Computed values

r²SCAN molecular dynamics predicts that a recoiling Si atom in SiC (space group P6_3mc) (4H polytype, on one of the polytype's inequivalent sites, bonded to 4 C, 192-atom cell at 0 K, kicked about 3° off [10-10], 17° from pointing at a bonded neighbour, on a line that passes 0.5 Å from the C atom 1.8 Å ahead, one trajectory after a recoil of 24.8 eV) has a potential energy relative to the perfect crystal at 3.45 fs of 3.58 eV, a potential energy relative to the perfect crystal at 5.19 fs of 7.84 eV, a potential energy relative to the perfect crystal at 8.02 fs of 9.53 eV, a potential energy relative to the perfect crystal at 10.78 fs of 8.98 eV, a potential energy relative to the perfect crystal at 16.79 fs of 14.42 eV and a potential energy relative to the perfect crystal at 24.45 fs of 19.16 eV.
HSE06 on r²SCAN geometries gives a recoiling O atom in Al2O3 (corundum structure, bonded to 4 Al, 190-atom cell at 0 K, kicked along [-0.2 -0.8 1 -0.17], 61° from pointing at a bonded neighbour, on a line that passes 0.9 Å from the Al atom 3.1 Å ahead, one trajectory after a recoil of 24.8 eV) (remark: not checked against measurements) a trajectory maximum of E_pot − E_pot(perfect crystal) of 19.76 eV.
r²SCAN molecular dynamics gives a recoiling N atom in AlN (space group P63mc) (wurtzite structure, bonded to 4 Al, 192-atom cell at 0 K, kicked along [-1 0.57 0.43 0.55], 33° from pointing at a bonded neighbour, on a line that passes 1.0 Å from the Al atom 1.6 Å ahead, one trajectory after a recoil of 20.6 eV) a potential energy relative to the perfect crystal at 2.71 fs of 2.60 eV, a potential energy relative to the perfect crystal at 3.42 fs of 4.19 eV, a potential energy relative to the perfect crystal at 5.84 fs of 9.24 eV, a potential energy relative to the perfect crystal at 7.79 fs of 9.01 eV, a potential energy relative to the perfect crystal at 12.09 fs of 9.96 eV and a potential energy relative to the perfect crystal at 17.88 fs of 13.60 eV.
r²SCAN molecular dynamics gives a recoiling N atom in Si3N4 (β-Si3N4 structure, on a threefold axis, bonded to 3 Si, 182-atom cell at 0 K, kicked along [-0.17 -0.01 0.19 -1], 70° from pointing at a bonded neighbour, on a line that passes 1.2 Å from the N atom 3.8 Å ahead, one trajectory after a recoil of 15.7 eV) a potential energy relative to the perfect crystal at 26.3 fs of 12.33 eV, a potential energy relative to the perfect crystal at 38.69 fs of 13.40 eV, a potential energy relative to the perfect crystal at 59.15 fs of 12.05 eV, a potential energy relative to the perfect crystal at 87.85 fs of 12.12 eV, a potential energy relative to the perfect crystal at 129.96 fs of 11.49 eV and a potential energy relative to the perfect crystal at 196.62 fs of 11.21 eV.
PBEsol on r²SCAN geometries gives a recoiling Si atom in Si (space group Fd-3m) (bonded to 4 Si, 144-atom cell at 0 K, kicked along [0.29 0 -1], 44° from pointing at a bonded neighbour, on a line that passes 1.4 Å from the Si atom 4.3 Å ahead, one trajectory after a recoil of 24.8 eV) (remark: not checked against measurements) a trajectory maximum of E_pot − E_pot(perfect crystal) of 16.73 eV.
HSE06 on r²SCAN geometries predicts that a recoiling C atom in C (space group Fd-3m) (bonded to 4 C, 184-atom cell at 0 K, kicked along [-1 -0.52 -0.09], 43° from pointing at a bonded neighbour, on a line that passes 0.8 Å from the C atom 2.4 Å ahead, one trajectory after a recoil of 39.1 eV) (remark: not checked against measurements) has a trajectory maximum of E_pot − E_pot(perfect crystal) of 34.48 eV.
r²SCAN molecular dynamics gives a recoiling Si atom in ordered Si0.5Ge0.5 (space group F-43m) (bonded to 4 Ge, 144-atom cell at 0 K, kicked about 3° off [111], 3° from pointing at a bonded neighbour, on a line that passes 0.1 Å from the Ge atom 2.4 Å ahead, one trajectory after a recoil of 15.7 eV) a potential energy relative to the perfect crystal at 412.87 fs of 9.70 eV, a potential energy relative to the perfect crystal at 621.26 fs of 9.80 eV and a potential energy relative to the perfect crystal at 929.3 fs of 9.36 eV.
r2SCAN gives a recoiling Hf atom in HfO2 (monoclinic baddeleyite structure, axes a < b < c, β = 99°, bonded to 7 O, 192-atom cell at 0 K, kicked about 3° off [100], 33° from pointing at a bonded neighbour, on a line that passes 1.1 Å from the O atom 1.7 Å ahead, one trajectory after a recoil of 14.3 eV) (remark: not checked against measurements; may be off, as a trajectory didn't conserve energy well) a trajectory maximum of E_pot − E_pot(perfect crystal) of 10.97 eV.
HSE06 on r²SCAN geometries gives a recoiling O atom in SiO2 (α-quartz structure, bonded to 2 Si, 180-atom cell at 0 K, kicked along [-0.78 1 -0.22 -0.16], 89° from pointing at a bonded neighbour, on a line that passes 0.8 Å from the O atom 3.5 Å ahead, one trajectory after a recoil of 13.1 eV) (remark: not checked against measurements) a trajectory maximum of E_pot − E_pot(perfect crystal) of 11.27 eV.
r²SCAN molecular dynamics predicts that a recoiling As atom in GaAs (space group F-43m) (bonded to 4 Ga, 144-atom cell at 0 K, kicked along [-0.2 -1 -0.57], 29° from pointing at a bonded neighbour, on a line that passes 1.2 Å from the Ga atom 2.1 Å ahead, one trajectory after a recoil of 22.6 eV) has a potential energy relative to the perfect crystal at 59.73 fs of 11.97 eV, a potential energy relative to the perfect crystal at 89.58 fs of 14.39 eV, a potential energy relative to the perfect crystal at 133.91 fs of 17.11 eV, a potential energy relative to the perfect crystal at 201.41 fs of 17.92 eV, a potential energy relative to the perfect crystal at 306.41 fs of 16.61 eV and a potential energy relative to the perfect crystal at 454.83 fs of 14.50 eV.